{"compound": "rhombohedral Ni2Ru3", "space_group": "R-3m", "method": "r²SCAN", "formation energy per atom [eV per atom]": 0.19}